DFT results

When the Zr$_4$Al(1 1 0) surface (I4/m, tetragonal) (19.8 Å thick film) is calculated with LDA, the work function φ is 2.9 eV.
We ran r2SCAN+SOC on the (110) surface of HfZrMoIr (F-43m) (4.6 Å film) and found that its work function φ is 4.2 eV.
When the ScCo$_4$Sn$_2$Ge$_4$(0 0 1) surface (I$\bar{4}$2m, tetragonal) (12.4 Å thick film) is calculated with r2SCAN+rVV10, the work function φ is 5.0 eV.
When the HfTe(11$\bar{2}$0) surface (P$\bar{6}$m2, hexagonal) (9.2 Å thick film) is calculated with PBEsol, the work function φ is 3.6 eV.
We ran HSE06 on the Mg$_2$IrSi$_2$(1 0 0) surface (P4/mbm, tetragonal) (15.5 Å thick film) and found that its work function φ is 4.1 eV.
When the (100) surface of TiVO3 (P21/m) (9.1 Å film) is calculated with r2SCAN, the work function φ is 4.7 eV.
We ran BEEF-vdW on the PdNiSn$_2$(10$\bar{1}$0) surface (P$\bar{3}$m1, trigonal) (6.9 Å thick film) and found that its work function φ is 4.4 eV.
When the Ta$_5$Fe(1 1 0) surface (P4/mmm, tetragonal) (6.7 Å thick film) is calculated with HSE06 (remark: doubtful), the work function φ is 4.7 eV.